Computed values

Q: What does DFT-r2SCAN give for ScTi₅N₄ (space group C2/m)?
A: The shear modulus μ is 134 GPa and the elastic modulus is 330 GPa.

Q: What does DFT-r2SCAN give for Sr₈Hf₂TiGe₅O₂₄ (space group I4₁/amd)?
A: The shear modulus μ is 124 GPa and the elastic modulus is 306 GPa.

Task: estimate the DFT-r2SCAN result for Ba₂Sc₁₀Mg₆Zr₁₄SiC₁₉ (space group P3̄m1).
Answer: shear modulus μ 56 GPa and elastic modulus 138 GPa

Task: estimate the DFT-r2SCAN result for Sn₅Ge (space group P4₂/n).
Answer: shear modulus μ 24 GPa and elastic modulus 62 GPa

Task: estimate the DFT-r2SCAN result for Sc₂Ge₂Te₅ (space group P3̄m1).
Answer: shear modulus μ 18 GPa and elastic modulus 44 GPa

Task: estimate the r2SCAN+rVV10 result for CsY3Sc2Zr3N9 (space group P3m1).
Answer: shear modulus μ 105 GPa and elastic modulus 261 GPa

Task: estimate the r2SCAN+rVV10 result for In₂Se₂S (space group R3m).
Answer: shear modulus μ 16 GPa and elastic modulus 42 GPa

Q: What does DFT-r2SCAN give for SrLa₃Al₄O₁₂ (space group R3̄m)?
A: The shear modulus μ is 115 GPa and the elastic modulus is 290 GPa.

Q: What does DFT-r2SCAN give for Gd₂Th₂UO₁₀ (space group C2/m)?
A: The shear modulus μ is 78 GPa and the elastic modulus is 206 GPa.

Task: estimate the DFT-r2SCAN result for Cs₂SnF₄ (space group I4/mmm).
Answer: shear modulus μ 12 GPa and elastic modulus 31 GPa

Q: What does DFT-PBEsol give for Fe3SnGe2 (space group P6/mmm)?
A: The shear modulus μ is 75 GPa and the elastic modulus is 195 GPa.

Q: What does DFT-r2SCAN give for Er₂RhB₆ (space group Pbam)?
A: The shear modulus μ is 167 GPa and the elastic modulus is 395 GPa.

Q: What does DFT-r2SCAN give for Na₆CrO₄(O₂)₂ (space group P31m)?
A: The shear modulus μ is 27 GPa and the elastic modulus is 68 GPa.

Q: What does DFT-r2SCAN give for YZn₈Co₁₅S₃₂ (space group R3̄m)?
A: The shear modulus μ is 56 GPa and the elastic modulus is 145 GPa.

Task: estimate the DFT-PBEsol result for NiAu₂Ga₄Ge₂ (space group P3̄m1).
Answer: shear modulus μ 19 GPa and elastic modulus 53 GPa

Q: What does DFT-r2SCAN give for Ir₅Pt₂ (space group R3̄m)?
A: The shear modulus μ is 150 GPa and the elastic modulus is 393 GPa.

Task: estimate the DFT-r2SCAN result for Hf₅Si₃ (space group Pnma).
Answer: shear modulus μ 87 GPa and elastic modulus 218 GPa

Q: What does DFT-r2SCAN give for La₂Sc₂SnSiO (space group C2/m)?
A: The shear modulus μ is 50 GPa and the elastic modulus is 123 GPa.

Task: estimate the r2SCAN+rVV10 result for Ba₂LaTh₂Sb₃S₂ (space group I4/mmm).
Answer: shear modulus μ 34 GPa and elastic modulus 86 GPa

Q: What does DFT-r2SCAN give for ZnSc3GaAl2O10 (space group P21/c)?
A: The shear modulus μ is 87 GPa and the elastic modulus is 225 GPa.

Task: estimate the DFT-r2SCAN result for Mn₆Ge (space group P1̄).
Answer: shear modulus μ 44 GPa and elastic modulus 110 GPa

Task: estimate the DFT-r2SCAN result for Ru₁₀Ir₁₇ (space group F4̄3m).
Answer: shear modulus μ 240 GPa and elastic modulus 589 GPa

Q: What does DFT-r2SCAN give for Cu2PdMoTe4 (space group P-42m)?
A: The shear modulus μ is 22 GPa and the elastic modulus is 56 GPa.

Q: What does DFT-r2SCAN give for BeP2 (space group C2/c)?
A: The shear modulus μ is 78 GPa and the elastic modulus is 183 GPa.

Task: estimate the DFT-r2SCAN result for FeCoAl2 (space group I4/mmm).
Answer: shear modulus μ 111 GPa and elastic modulus 270 GPa

Q: What does r2SCAN+rVV10 give for HoZnPO (space group R3̄m)?
A: The shear modulus μ is 65 GPa and the elastic modulus is 165 GPa.

Task: estimate the DFT-r2SCAN result for TiPtB (space group P-3m1).
Answer: shear modulus μ 111 GPa and elastic modulus 284 GPa

Q: What does DFT-r2SCAN give for Pt₁₁Ge₆ (space group C222)?
A: The shear modulus μ is 45 GPa and the elastic modulus is 125 GPa.

Q: What does DFT-r2SCAN give for GaAl2N3 (space group Cc)?
A: The shear modulus μ is 126 GPa and the elastic modulus is 314 GPa.

Q: What does r2SCAN+U give for Cu₂O (red copper oxide) (space group C2/m)?
A: The shear modulus μ is 10 GPa and the elastic modulus is 29 GPa.
As measured, Cu2O (cuprite, Pn-3m) has a shear modulus of 10.35 GPa and a Young's modulus of 30.12 GPa (293 K).

Q: What does DFT-r2SCAN give for SrRhAsF (space group P4/nmm)?
A: The shear modulus μ is 35 GPa and the elastic modulus is 92 GPa.

Q: What does r2SCAN+U+rVV10 give for Mn2Si4O11 (space group P-1)?
A: The shear modulus μ is 29 GPa and the elastic modulus is 76 GPa.